Compound & Space group & System & Functional & Remark & Result & experimental value \\
\hline
Sr₃N₂ & C2/m, no. 12 & - & r²SCAN+D4 & - & enthalpy of formation -0.67 eV/atom & Sr3N2 (phase not stated): formation enthalpy -93.5 kcal/mol (298 K) \\
Mn3CoNi2 & Pmmm & - & MEAM (force field) & not the ground state & lowest q = 0 optical phonon frequency ν_opt (minus sign if imaginary) 93.20 cm^-1 & - \\
GaAlNAs & P222₁, no. 17 & (010) plane strained biaxially by -2% & rSCAN & doubtful: the average over energy may be far from the value at the Fermi level itself, and can even change the other way & density of states within about 0.2 eV of the Fermi energy 0.152 states/eV per atom & - \\
HfSn₂O₆ & Cm, no. 8 & - & r²SCAN+rVV10 & doubtful: it includes the strain energy of another functional's geometry & enthalpy of formation -2.54 eV/atom & - \\
K₃NbO₄ & Imm2, no. 44 & - & SCAN+rVV10 & - & cell volume per atom 21.4 Å³/atom & - \\
YInSe3 & R3c & - & DFT (PBEsol) & - & enthalpy of formation -1.13 eV/atom & - \\
MgNi₂In & P6₃/mmc, no. 194 & - & DFT (PBEsol) & - & arithmetic mean of the Voigt and Reuss shear moduli 47.69 GPa; modulus of elasticity (Hill average) 125.6 GPa; relative total energy (Fm3̄m phase taken as zero) 29.88 meV atom⁻¹; Poisson's ratio (Hill) 0.317; longitudinal acoustic velocity (polycrystalline average) 4.984 km s⁻¹; S-wave velocity of the polycrystalline material 2.579 km s⁻¹ & - \\
Pr₂CoCu₃B₄ & C222, no. 21 & - & SCAN+rVV10 & - & density of states within about 0.4 eV of the Fermi energy 0.716 states/eV per atom; spin polarization near E_F 39.47 %; largest on-site spin moment 1.957 μ_B & - \\
AuBiS2 & R-3m & - & PET-OMAD-S (machine-learned potential) & - & single-crystal elastic constant C44 3.06 GPa; Poisson's ratio (Hill) 0.432; longitudinal acoustic velocity (polycrystalline average) 2.914 km s⁻¹; S-wave velocity of the polycrystalline material 1.009 km s⁻¹; elastic Debye temperature θ_D 112.4 K & - \\
PtLi₂Cu₄ & I4/mmm, no. 139 & - & DFT (PBEsol) & - & enthalpy of formation -0.07 eV/atom & - \\
LaRuBiO₆ & P312, no. 149 & - & MACE-MPA-0 (machine-learned potential) & without LO-TO splitting & maximum zone-center phonon frequency (no LO-TO splitting) 608 cm^-1 & - \\
Cu₂AgB & R3m, no. 160 & - & DFT (PBEsol) & - & K_0 145 GPa & - \\
ZnGa₂S₂Te₂ & C2, no. 5 & - & r²SCAN+D3(BJ)-ATM & - & enthalpy of formation -0.66 eV/atom & - \\
MgHgS₂ & Pmc2₁, no. 26 & - & DFT (PBEsol) & - & enthalpy of formation -0.81 eV/atom & - \\
GaB2N2P & I-4m2 & - & r2SCAN meta-GGA & without LO-TO splitting & maximum zone-center phonon frequency (no LO-TO splitting) 945 cm^-1 & - \\
Sr₃PdAl₃Ge₂ & P6̄2m, no. 189 & - & MACE-MPA-0 (machine-learned potential) & - & enthalpy of formation -0.51 eV/atom & - \\
GeS & P4/nmm, no. 129 & - & HSE06 hybrid DFT & - & calculated energy band gap 1.01 eV & GeS (phase not stated): band gap 1.65 eV (direct) \\
Sc3Cu2Zn & P4/mmm & +0.5% uniaxial strain along [110] & r²SCAN+D3(BJ)-ATM & - & cell volume per atom 17.2 Å³/atom & - \\
ZnO & I4/m, no. 87 & - & r²SCAN+D3(BJ) & - & lowest q = 0 optical phonon frequency ν_opt (minus sign if imaginary) 68.67 cm^-1; ε_∞ (isotropic average) 3.691; polarization-averaged long-wavelength refractive index 1.921 & ZnO (wurtzite, P63mc): electronic permittivity 3.73 (300 K, square of refractive index); ZnO (zincite, P63mc): refractive index 2.013 (at 589 nm) \\
Cu₂Pt & Fd3̄m, no. 227 & - & WC & - & density of states within about 0.2 eV of the Fermi energy 0.346 states/eV per atom & - \\
Ti₂NbAl₅ & Pmm2, no. 25 & - & MACE-MPA-0 (machine-learned potential) & - & cell volume per atom 16.1 Å³/atom & - \\
Hf₂Ir₂BiSb & P4̄m2, no. 115 & - & PET-OMAD-S (machine-learned potential) & - & enthalpy of formation -0.73 eV/atom & - \\
ThCr2Si2-type GdIr₂Si₂ & - & - & LDA+U & - & net magnetization 0.00 μB per atom & - \\
In₃Al₃N₅Sb & Cm, no. 8 & - & r²SCAN-L & - & density of states within about 0.4 eV of the Fermi energy 0.106 states/eV per atom & - \\